DFT results

According to LAK, Ni2Mo in P63/mmc has a mean density of states in a window of roughly ±0.4 eV centred on E<sub>F</sub> of 1.328 states/eV per atom.

According to DFT-LDA, cubic Ti<sub>2</sub>C has a mean density of states in a window of roughly ±0.4 eV centred on E<sub>F</sub> of 0.555 states/eV per atom.

At the DFT (PBEsol) level, ordered Ta<sub>0.25</sub>Nb<sub>0.75</sub>C in Pmm2 ((100) biaxial strain, ε = +2.4%) shows a mean density of states in a window of roughly ±0.4 eV centred on E<sub>F</sub> of 0.233 states/eV per atom, a ΔE vs. the undeformed cell of 26.87 meV per atom and a direction-averaged in-plane stress σ<sub>ip</sub> (positive for tension) of 15.19 GPa.

At the DFT (PBE) level, IrCo<sub>2</sub> in Immm ((010) biaxial strain, ε = +3%) shows a mean density of states in a window of roughly ±0.4 eV centred on E<sub>F</sub> of 1.508 states/eV per atom, a largest single-site spin moment (m<sub>max</sub>) of 1.392 Bohr magnetons, a ΔE vs. the undeformed cell of 23.01 meV per atom and a direction-averaged in-plane stress σ<sub>ip</sub> (positive for tension) of 9.300 GPa.

According to SCAN, CoPdNi<sub>2</sub>Si<sub>8</sub> in Cm has a mean density of states in a window of roughly ±0.4 eV centred on E<sub>F</sub> of 0.188 states/eV per atom.

According to PBE+D3(BJ), TaMo3S8 in Pmm2 (-2.4% uniaxial strain along [001]) has a mean density of states in a window of roughly ±0.4 eV centred on E<sub>F</sub> of 0.236 states/eV per atom, a ΔE vs. the undeformed cell of 7.199 meV per atom and a uniaxial stress (+ tensile, − compressive) of -5.347 GPa.

At the DFT (PBE) level, LiPrTl<sub>2</sub> in R-3m ((10-10) biaxial strain, ε = -3.6%) shows a mean density of states in a window of roughly ±0.4 eV centred on E<sub>F</sub> of 1.308 states/eV per atom, a largest single-site spin moment (m<sub>max</sub>) of 2.155 Bohr magnetons, a ΔE vs. the undeformed cell of 11.03 meV per atom and a direction-averaged in-plane stress σ<sub>ip</sub> (positive for tension) of -1.926 GPa.

At the PBE+D3(BJ) level, Cu<sub>2</sub>GeSe<sub>3</sub> in Cm shows a mean density of states in a window of roughly ±0.4 eV centred on E<sub>F</sub> of 0.434 states/eV per atom and a relative energy E<sub>rel</sub> (reference: Imm2 ordering) of 49.15 meV per atom.

According to r2SCAN meta-GGA, ordered Ge<sub>0.5</sub>Si<sub>4.5</sub>C in Cm ((010) biaxial strain, ε = -1.5%) has a mean density of states in a window of roughly ±0.4 eV centred on E<sub>F</sub> of 0.080 states/eV per atom, a ΔE vs. the undeformed cell of 6.493 meV per atom and a direction-averaged in-plane stress σ<sub>ip</sub> (positive for tension) of -4.165 GPa.

According to DFT (PBEsol), Mg<sub>14</sub>CuMnO<sub>16</sub> in P4/mmm ((001) biaxial strain, ε = -0.8%) has a mean density of states in a window of roughly ±0.4 eV centred on E<sub>F</sub> of 0.111 states/eV per atom, a spin polarization ratio near the Fermi energy of 44.92 % and a largest single-site spin moment (m<sub>max</sub>) of 4.030 Bohr magnetons.

At the DFT (PBEsol) level, FeSb in Cmcm (+0.5% biaxial strain in the (001) plane) shows a mean density of states in a window of roughly ±0.4 eV centred on E<sub>F</sub> of 0.839 states/eV per atom, a largest single-site spin moment (m<sub>max</sub>) of 1.470 Bohr magnetons, a ΔE vs. the undeformed cell of 0.563 meV per atom and a direction-averaged in-plane stress σ<sub>ip</sub> (positive for tension) of 1.093 GPa.

At the r2SCAN meta-GGA level, Fe<sub>5</sub>B<sub>2</sub>Sn in I4/mcm shows a mean density of states in a window of roughly ±0.4 eV centred on E<sub>F</sub> of 0.582 states/eV per atom, a spin polarization ratio near the Fermi energy of -44.08 % and a largest single-site spin moment (m<sub>max</sub>) of 2.644 Bohr magnetons.

According to DFT (PBE), HfCo<sub>6</sub>Ge<sub>6</sub> in P6/mmm (ε_[1-100] = -2.4%, uniaxial) has a mean density of states in a window of roughly ±0.4 eV centred on E<sub>F</sub> of 0.739 states/eV per atom, a ΔE vs. the undeformed cell of 6.532 meV per atom and a uniaxial stress (+ tensile, − compressive) of -6.553 GPa.

According to AM05, Sc12MnCoTe4 in P-62m (at 8 GPa) has a mean density of states in a window of roughly ±0.4 eV centred on E<sub>F</sub> of 0.947 states/eV per atom.

According to PBE+D3(BJ), W<sub>2</sub>Re<sub>2</sub>S<sub>3</sub>Se<sub>5</sub> in P3m1 has a mean density of states in a window of roughly ±0.4 eV centred on E<sub>F</sub> of 0.431 states/eV per atom.

At the rev-vdW-DF2 level, Sn<sub>3</sub>MoSe<sub>4</sub>Te<sub>4</sub> in P3m1 shows a mean density of states in a window of roughly ±0.4 eV centred on E<sub>F</sub> of 0.497 states/eV per atom.